DFT results

crystal, case, functional, remark, "change in VBM energy due to doping, with the host atom cores as reference [eV]", fraction of spectral weight preserved at the valence band edge [%], Si-projected weight of the valence-band edge [%], doping-induced conduction band edge shift (aligned at the host cores) [eV], remaining spectral weight at the bottom of the conduction band [%], Si contribution to the conduction band minimum [%]
"MgZnO2:Si (space group Pmc2₁) with Si substituting 12.5% of Mg, [Si_Mg] = 2.6×10²¹ cm⁻³", "ordered alloy supercell, periodic charge-neutral doping, pristine r2SCAN lattice constants, SOC not included", LAK on r2SCAN geometries, not checked against measurements, -0.186, 80, 0.2, -0.335, 94, 2.3